DFT results

Si (elemental silicon), Mn$_{\mathrm{Si}}$ defect, charge -1, spin 2, about Cs symmetry, nucleus: Mn with 4 Si at 2.43 to 2.47 Å, part of the defect and with the most spin by HSE06 (remark: may be spin-contaminated) => Voronoi atomic spin population ρ 4.346 electrons, N$_s$↑ − N$_s$↓ in the atom's PAW sphere 0.040 electrons, integrated p spin density inside the atomic PAW sphere 0.047 electrons, integrated d spin density inside the atomic PAW sphere 3.958 electrons
4H-carborundum, Fe$_{\mathrm{i}}$ defect, 4H polytype, charge 0, spin 1, about C3v symmetry, nucleus: Fe with 4 C at 1.83 to 2.05 Å and 6 Si at 2.21 to 2.33 Å, part of the defect and with the most spin by PBEsol on HSE06 geometries => Voronoi atomic spin population ρ 1.299 electrons